Calculated properties

r2SCAN run on Pt₂Li₅Si (P4̄m2, no. 115) finished: field gradient Vzz (Si) = 0.58 ×10²¹ V/m², field gradient's asymmetry (Si) = 0.00
r2SCAN run on Cr₃V (Immm, no. 71) finished: mean Bader charge (V) = 0.45 e, mean Bader charge (Cr) = -0.15 e
r²SCAN+rVV10 run on MgCa₃Te₄ (Cmmm, no. 65) finished: mean Bader charge (Ca) = 1.47 e, mean Bader charge (Mg) = 1.65 e, mean Bader charge (Te) = -1.51 e
r2SCAN run on InIrRhZr (I4̄m2, no. 119) finished: formation energy = -0.80 eV per atom